Computed values

| Crystal | Case | Functional | Remark | Result |
|---|---|---|---|---|
| sinoite (Si$_2$N$_2$O) | antisite nitrogen on the oxygen sublattice complexed with antisite oxygen on the nitrogen sublattice (N$_{O}$–O$_{N}$), charge -2, atom: N with 3 Si at 1.68 to 1.79 Å, 2.3 Å from the defect | r2SCAN ΔSCF | such values missed their lab check | N 1s core-level shift relative to the perfect crystal -2.28 eV; initial-state term of ΔE$_B$(N 1s) (defective minus perfect crystal) -2.11 eV; final-state contribution to the N 1s core-level shift relative to the perfect crystal -0.17 eV |
| hydroxylated monoclinic HfO2(-111), with 2.3 terminal OH and 2.3 bridging OH per nm² | N atom (in C6H18N3Zr; bonded to 2 C and Zr) of reacted Zr(NMe2)4 (split into C6H18N3Zr (on Hf and O) and C2H7N (with H from the slab, with no bond to the surface)), coverage 0.76 per nm² | r2SCAN ΔSCF on r2SCAN+rVV10 geometries | not checked against measurements; other products may be lower | N 1s CLS (reference: N coordinated to 2 C and 1 Zr in a free Zr(NMe2)4 molecule) -0.21 eV; ΔE$_B$(N 1s), initial-state part (vs. N bound to 2 C and Zr in gas-phase Zr(NMe2)4) 0.71 eV; final-state (screening) part of the N 1s shift (relative to N bonded to 2 C and Zr in gaseous Zr(NMe2)4) -0.92 eV |
| silanol-terminated SiO$_2$ (α-cristobalite, (101) face) with 4.9 single ≡Si–OH sites per nm² | N atom (in a molecule with no bond to the surface; bonded to 3 C; accepting an H bond from O) of intact adsorbed NEt3, θ = 0.61 nm⁻² | r2SCAN ΔSCF on r2SCAN+rVV10 geometries | not checked against measurements | core-level N 1s binding-energy shift (relative to N bonded to 3 C in gaseous NEt3) 1.00 eV; initial-state part of the N 1s shift (relative to N bonded to 3 C in gaseous NEt3) 1.76 eV; final-state (screening) part of the N 1s shift (relative to N bonded to 3 C in gaseous NEt3) -0.76 eV |
| beta-Si$_3$N$_4$ | arsenic at the nitrogen position (As$_{N}$), charge 0, on the N site with 3 Si at 1.73 to 1.74 Å, atom: N with 3 Si at 1.75 to 1.76 Å, 4.8 Å from the defect | HSE06 ΔSCF on r2SCAN geometries | such values missed their lab check | ΔE$_B$(N 1s) relative to the same site in the perfect lattice 0.24 eV; N 1s core-level binding energy shift relative to the average over N sites in the perfect crystal 0.34 eV |
| H/Ru(0001) (1 ML, fcc hollow) | N atom (in C8H25MoN4; bonded to H, 2 C and Mo) of reacted Mo(NMe2)4 (turned into C8H25MoN4 (with H from the slab, on Ru)), θ = 0.99 nm⁻² | RPBE ΔSCF on r2SCAN+rVV10 geometries | not checked against measurements; other products may be lower | core-level N 1s binding-energy shift (relative to N bonded to 2 C and Mo in gaseous Mo(NMe2)4, after adding the adsorbate-free surface's work function) 1.40 eV |
| dimerized Si(100) (2×1) fully covered by OH/H pairs, one per dimer, with the OH groups in line along one side of the row | N atom (in a molecule with no bond to the surface; bonded to 2 H and C; accepting an H bond from O, donating an H bond to O) of intact adsorbed aniline, θ = 0.85 nm⁻² | r2SCAN ΔSCF on r2SCAN+rVV10 geometries | not checked against measurements | N 1s binding energy shift relative to N bonded to 2 H and C in gas-phase aniline -0.93 eV; initial-state part of the N 1s shift (relative to N bonded to 2 H and C in gaseous aniline) 0.43 eV; final-state (screening) part of the N 1s shift (relative to N bonded to 2 H and C in gaseous aniline) -1.36 eV |
| am-InGaZnO$_4$ with a surface OH concentration of 6.9 per nm² | N atom (in C6H18N3Ti; bonded to 2 C and Ti, and to Ga of the surface) of the adsorbed product of the step O-H* + Ti(NMe2)4 → O-Ti(NMe2)3* + HNMe2, θ = 0.86 nm⁻² | r2SCAN ΔSCF on r2SCAN+rVV10 geometries | not checked against measurements; one small patch, and a learned potential made the glass; the surface is metastable, as it has a lower form; the product may have lower forms | N 1s binding energy minus that of N bonded to 2 C and Ti in gas-phase Ti(NMe2)4 0.53 eV; initial-state part of the N 1s shift (relative to N bonded to 2 C and Ti in gaseous Ti(NMe2)4) 1.35 eV; final-state (screening) part of the N 1s shift (relative to N bonded to 2 C and Ti in gaseous Ti(NMe2)4) -0.82 eV |
| gallium nitride GaN | arsenic at the gallium position (As$_{Ga}$), charge +2, atom: N with 1 As at 1.83 Å and 3 Ga at 2.04 to 2.05 Å, 1.8 Å from the defect | r2SCAN ΔSCF | such values missed their lab check | N 1s core-level shift relative to the perfect crystal 1.86 eV; initial-state term of ΔE$_B$(N 1s) (defective minus perfect crystal) 1.94 eV; final-state contribution to the N 1s core-level shift relative to the perfect crystal -0.08 eV |